Simulation summary

- Ta2AlC MAX phase: BEEF-vdW DOS near EF (about ±0.2 eV) 0.343 states/eV per atom
- V6Pd2CuAu (Amm2): vdW-DF2 formation energy -0.1 eV atom⁻¹
- SrPd5 (P6/mmm): DFT-PBEsol (remark: without LO-TO splitting) top zone-centre optical mode 253 cm⁻¹
- Fe6SiGe2 (P-62m): DFT-PBEsol DOS near EF (about ±0.2 eV) 0.656 states/eV per atom, spin polarization P close to the Fermi level -56.85 %, arithmetic mean of the Voigt and Reuss shear moduli 66.23 GPa, Hill-averaged Young's modulus 178.5 GPa, elastic stiffness constant C11 308.9 GPa, elastic stiffness constant C12 159.4 GPa
- MgTlBi (F-43m): PET-OMat-S (machine-learned potential) longitudinal wave speed cL in a polycrystal 2.299 km/s, polycrystalline transverse sound velocity 1.116 km/s, θD from the mean sound velocity 118.8 K
- GaAlO3 (R3m), at 2 GPa: HSE06+BSE n at 589 nm including e–h interaction 1.918
- Mo6CuAg (Pm-3): DFT-PBEsol VRH Poisson's ratio 0.336, longitudinal wave speed cL in a polycrystal 5.975 km/s, polycrystalline transverse sound velocity 2.973 km/s, θD from the mean sound velocity 403.3 K
- Ti3Cu (Fm-3m): DFT-HSE06 (remark: doubtful: the cells may be in different spin or electronic states, so their differences needn't come from the stated change) DOS near EF (about ±0.2 eV) 0.330 states/eV per atom
- K4Ca2Cd2Bi3Sb (Fmm2): DFT-PBEsol polycrystalline transverse sound velocity 1.578 km/s, θD from the mean sound velocity 159.9 K
- Zn3Se2Te (Imm2): DFT-r2SCAN min. optical phonon freq. at Γ (imag. as negative) 61.13 cm⁻¹
- Cs2SnHgBr6 (R-3): vdW-DF volume 38 Å³ per atom
- CdInPSe (R3m): DFT-r2SCAN a-axis length 4.230 angstrom, unit-cell edge length c 21.06 angstrom, ρ 5.148 g/cm³, mean NN distance 2.573 angstrom